Computed values

stibnite antimony(III) sulfide (space group #62), point defect Hᵢ | r²SCAN+rVV10 with HSE06 band edges (remark: a lower state may be missing) | most positive stable charge: 1 e | lowest charge state that is stable: -1 e
Al₃As₄In (space group #215), point defect Arᵢ, ordered alloy | r²SCAN with HSE06 band edges (remark: the carriers may be the host's own; a lower state may be missing; a charge may not be stable) | most positive stable charge: 2 e | lowest charge state that is stable: 0.00 e
hexagonal germanium oxide, point defect Pt_{Ge} | hybrid DFT (HSE06) (remark: a charge may not be stable; the carriers may be the host's own) | most positive stable charge: 4 e
ceria (cerium(IV) oxide), point defect Rh_{Ce} | DD-RSH-CAM (remark: a further charge may be stable) | most positive stable charge: 7 e | lowest charge state that is stable: -3 e
tellurobismuthite (bismuth(III) telluride), point defect N_{Te}, Wyckoff position 6c, coordinated by 3 Bi and 2 Te at 3.36 Å on average | DD-RSH-CAM (remark: this method missed its lab check) | most positive stable charge: 0.00 e | lowest charge state that is stable: -1 e
LiNbO3-type lithium tantalate, point defect Sc_{Li} | r²SCAN with HSE06 band edges (remark: a further charge may be stable) | most positive stable charge: 2 e | lowest charge state that is stable: 1 e
CdMg₃Te₄ (space group #215), point defect Cr_{Cd}, ordered alloy | DD-RSH-CAM (remark: a charge may not be stable; this method missed its lab check) | most positive stable charge: 1 e
Al7BN8 (space group Cm), C on N's site, an ordered alloy, on the 2a site with 1 B + 3 Al neighbours at a mean 1.83 Å | r²SCAN with HSE06 band edges (remark: a further charge may be stable; this method missed its lab check) | most positive stable charge: 5 e
zircon (ZrSiO₄), point defect Ba_{Si} | hybrid DFT (HSE06) | most positive stable charge: 3 e | lowest charge state that is stable: -2 e
Ga3AlP4 (space group P-43m), Re on Al's site, an ordered alloy | DD-RSH-CAM (remark: a charge may not be stable) | most positive stable charge: 2 e
Ge₄SSe₃ (space group #2), point defect Si_{Se}, chemically ordered alloy, 2i site, 3 Ge neighbors, mean bond length 2.57 Å | DD-RSH-CAM (remark: a further charge may be stable; a charge may not be stable) | most positive stable charge: 4 e
HZO (space group #4), point defect Rh_{Hf}, ordered alloy | DD-RSH-CAM (remark: the carriers may be the host's own; a charge may not be stable; a further charge may be stable) | most positive stable charge: 3 e
normal spinel magnesium aluminum oxide, point defect Ru_{Mg} | DD-RSH-CAM (remark: the carriers may be the host's own; a charge may not be stable; a further charge may be stable) | most positive stable charge: 4 e
S₃SeZn₄ (space group #215), point defect Ag_{Zn}, ordered alloy | r²SCAN with HSE06 band edges (remark: a further charge may be stable; this method missed its lab check) | most positive stable charge: 0.00 e | lowest charge state that is stable: -1 e
YAG (Y3Al5O12) (space group Ia-3d), Ba on Y's site | hybrid DFT (HSE06) (remark: a lower state may be missing; a further charge may be stable; not checked against measurements) | most positive stable charge: 1 e | lowest charge state that is stable: -1 e
Al2SbAs (space group P-4m2), C on Sb's site, an ordered alloy | DD-RSH-CAM (remark: this method missed its lab check) | most positive stable charge: 0.00 e | lowest charge state that is stable: -1 e
B3 AlSb, Bi on Al's site | hybrid DFT (HSE06) (remark: a charge may not be stable) | most positive stable charge: 2 e
wurtzite CdSe (space group P63mc), Sc on Cd's site | hybrid DFT (HSE06) (remark: a further charge may be stable; this method missed its lab check) | most positive stable charge: 1 e | lowest charge state that is stable: 0.00 e
AlGaSb₂ (space group #115), point defect Ag_{Al}, ordered alloy | r²SCAN+rVV10 with HSE06 band edges (remark: a charge may not be stable; a further charge may be stable) | most positive stable charge: 0.00 e
wurtzite cadmium(II) sulfide (space group #186), point defect Br_{S} | r²SCAN+rVV10 with HSE06 band edges (remark: this method missed its lab check) | most positive stable charge: 1 e | lowest charge state that is stable: 0.00 e
alpha-stannous oxide (space group #129), point defect Alᵢ | DD-RSH-CAM (remark: a lower state may be missing; a charge may not be stable; a further charge may be stable; this method missed its lab check) | most positive stable charge: 1 e